Simulation summary

DD-RSH-CAM gives a Co(i) center in ZrHfO4 in Cmmm a closest cobalt–oxygen distance, charge state +3 of 1.83 Å, a closest cobalt–oxygen distance, charge state +2 of 1.92 Å, a closest cobalt–oxygen distance, charge state +1 of 2.00 Å and a closest cobalt–oxygen distance, charge state -1 of 2.03 Å.
HSE06 predicts that a Co(Nb) center in ferroelectric NbLiO3 (remark: this charge state isn't settled) has a closest cobalt–oxygen distance, charge state +6 of 1.67 Å, a displacement of Co from the lattice site in charge state +6 of 0.87 Å, a closest cobalt–oxygen distance, charge state +5 of 1.74 Å, a displacement of Co from the lattice site in charge state +5 of 0.79 Å, a closest cobalt–oxygen distance, charge state +4 of 1.73 Å and a displacement of Co from the lattice site in charge state +4 of 0.76 Å.